Computed values

tetragonal Hf2Ni3Au (P4mm) / r2SCAN / elastic modulus c11: 223 GPa / elastic modulus c12: 152 GPa / elastic modulus c13: 130 GPa / elastic modulus c33: 287 GPa / elastic modulus c44: 56.4 GPa / elastic modulus c66: 112 GPa
Ti2NbN3 (Immm) / r2SCAN / elastic modulus c11: 535 GPa / elastic modulus c12: 129 GPa / elastic modulus c13: 244 GPa / elastic modulus c22: 658 GPa / elastic modulus c23: 141 GPa / elastic modulus c33: 533 GPa
rhombohedral ScAl(BO3)2 (R-3) / r2SCAN / elastic modulus c11: 434 GPa / elastic modulus c12: 140 GPa / elastic modulus c13: 109 GPa / elastic modulus c33: 271 GPa / elastic modulus c44: 95.0 GPa / elastic modulus c14: 26.5 GPa
orthorhombic Ca3IrCu (Pmmn) / r2SCAN / elastic modulus c11: 80.7 GPa / elastic modulus c12: 38.3 GPa / elastic modulus c13: 33.6 GPa / elastic modulus c22: 57.5 GPa / elastic modulus c23: 9.7 GPa / elastic modulus c33: 63.4 GPa
monazite CePO4 / r²SCAN+U / elastic modulus c44: 51.2 GPa / elastic modulus c55: 47.4 GPa / elastic modulus c66: 47.0 GPa / elastic modulus c15: -1.2 GPa / elastic modulus c25: -16.4 GPa / elastic modulus c35: -15.6 GPa
monoclinic Ca2Fe2P2N (C2/m) / r2SCAN / elastic modulus c11: 166 GPa / elastic modulus c12: 36.2 GPa / elastic modulus c13: 36.4 GPa / elastic modulus c22: 158 GPa / elastic modulus c23: 51.9 GPa / elastic modulus c33: 118 GPa
monoclinic Cd2P3Cl (C2/c) / r2SCAN / elastic modulus c46: -5.4 GPa
Ca2Pd2Pt (Immm) / r2SCAN / elastic modulus c11: 182 GPa / elastic modulus c12: 94.8 GPa / elastic modulus c13: 35.3 GPa / elastic modulus c22: 165 GPa / elastic modulus c23: 49.2 GPa / elastic modulus c33: 120 GPa
cubic YNi4Au (F-43m) / r2SCAN / elastic modulus c11: 244 GPa / elastic modulus c12: 118 GPa / elastic modulus c44: 75.9 GPa
orthorhombic Sr2CoPdO5 (Cmc21) / r²SCAN+U / elastic modulus c11: 225 GPa / elastic modulus c12: 45.5 GPa / elastic modulus c13: 43.7 GPa / elastic modulus c22: 128 GPa / elastic modulus c23: 64.6 GPa / elastic modulus c33: 88.0 GPa
monoclinic AlAsSe3 (C2/m) / r²SCAN+rVV10 / elastic modulus c44: 6.8 GPa / elastic modulus c55: 11.5 GPa / elastic modulus c66: 12.1 GPa / elastic modulus c15: 1.0 GPa / elastic modulus c25: 2.5 GPa / elastic modulus c35: 6.7 GPa
CaCoTeO6 (Cc) / r²SCAN+U / elastic modulus c11: 265 GPa / elastic modulus c12: 113 GPa / elastic modulus c13: 62.5 GPa / elastic modulus c22: 268 GPa / elastic modulus c23: 64.0 GPa / elastic modulus c33: 133 GPa
trigonal SrRu2O6 (P-31m) / r2SCAN / elastic modulus c11: 222 GPa / elastic modulus c12: 120 GPa / elastic modulus c13: 65.3 GPa / elastic modulus c33: 101 GPa / elastic modulus c44: 40.6 GPa / elastic modulus c15: 14.6 GPa
orthorhombic RhPdSn2 (Pmc21) / r2SCAN / elastic modulus c11: 139 GPa / elastic modulus c12: 92.6 GPa / elastic modulus c13: 132 GPa / elastic modulus c22: 119 GPa / elastic modulus c23: 106 GPa / elastic modulus c33: 192 GPa
tetragonal Ca2TaPt3Si4 (P-4m2) / r2SCAN / elastic modulus c11: 184 GPa / elastic modulus c12: 102 GPa / elastic modulus c13: 112 GPa / elastic modulus c33: 203 GPa / elastic modulus c44: 51.0 GPa / elastic modulus c66: 48.3 GPa
rossite (CaV2O6·4H2O) / r2SCAN / elastic modulus c11: 73.6 GPa / elastic modulus c12: 24.1 GPa / elastic modulus c13: 53.9 GPa / elastic modulus c22: 57.1 GPa / elastic modulus c23: 30.9 GPa / elastic modulus c33: 87.5 GPa
orthorhombic LaZn2Ga (Amm2) / r2SCAN / elastic modulus c44: 39.4 GPa / elastic modulus c55: 37.0 GPa / elastic modulus c66: 35.1 GPa
monoclinic Sr2Zn2Si (C2/m) / r2SCAN / elastic modulus c46: -1.6 GPa
YFeGe2O7 (C2/m) / r²SCAN+U / elastic modulus c44: 20.5 GPa / elastic modulus c55: 58.3 GPa / elastic modulus c66: 48.8 GPa / elastic modulus c15: -21.7 GPa / elastic modulus c25: -26.7 GPa / elastic modulus c35: -10.5 GPa
tetragonal LaMn4Si2 (P42/mnm) / r2SCAN / elastic modulus c11: 140 GPa / elastic modulus c12: 52.8 GPa / elastic modulus c13: 45.4 GPa / elastic modulus c33: 154 GPa / elastic modulus c44: 77.7 GPa / elastic modulus c66: 75.0 GPa
tetragonal Ag8Te (I4/mmm) / r2SCAN / elastic modulus c11: 113 GPa / elastic modulus c12: 71.5 GPa / elastic modulus c13: 78.8 GPa / elastic modulus c33: 114 GPa / elastic modulus c44: 31.8 GPa / elastic modulus c66: 15.4 GPa
B1 LaAs / r²SCAN+rVV10 / elastic modulus c11: 167 GPa / elastic modulus c12: 24.6 GPa / elastic modulus c44: 32.8 GPa
orthorhombic Nb4SiC2 (Cmcm) / r2SCAN / elastic modulus c44: 100 GPa / elastic modulus c55: 161 GPa / elastic modulus c66: 183 GPa
C7H11NO8Sr (P-1) / r²SCAN+rVV10 / elastic modulus c24: 1.0 GPa / elastic modulus c25: -1.9 GPa / elastic modulus c26: 0.4 GPa / elastic modulus c34: 2.0 GPa / elastic modulus c35: -12.3 GPa / elastic modulus c36: 10.8 GPa
monoclinic Y4MnS7 (Cm) / r2SCAN / elastic modulus c46: 0.5 GPa
monoclinic La6Sb2AsTe3 (C2/m) / r²SCAN+rVV10 / elastic modulus c44: 65.6 GPa / elastic modulus c55: 26.7 GPa / elastic modulus c66: 22.2 GPa / elastic modulus c15: 20.3 GPa / elastic modulus c25: -10.5 GPa / elastic modulus c35: -8.1 GPa
orthorhombic Sr4N2F5 (Immm) / r2SCAN / elastic modulus c44: 18.4 GPa / elastic modulus c55: 29.7 GPa / elastic modulus c66: 32.4 GPa
Sc4SnBiN (Cmcm) / r2SCAN / elastic modulus c44: 26.6 GPa / elastic modulus c55: 63.4 GPa / elastic modulus c66: 26.6 GPa
orthorhombic Pd3AuB (Amm2) / r2SCAN / elastic modulus c44: 16.6 GPa / elastic modulus c55: 37.8 GPa / elastic modulus c66: 49.6 GPa
monoclinic Na2TeO3 (P21/c) / r2SCAN / elastic modulus c11: 71.2 GPa / elastic modulus c12: 28.2 GPa / elastic modulus c13: 27.0 GPa / elastic modulus c22: 83.3 GPa / elastic modulus c23: 17.0 GPa / elastic modulus c33: 67.4 GPa
monoclinic Ti6PdAl (C2/m) / r2SCAN / elastic modulus c46: -11.9 GPa
hexagonal Y3IrAl3SnGe (P-6) / r2SCAN / elastic modulus c11: 155 GPa / elastic modulus c12: 49.8 GPa / elastic modulus c13: 63.2 GPa / elastic modulus c33: 200 GPa / elastic modulus c44: 92.3 GPa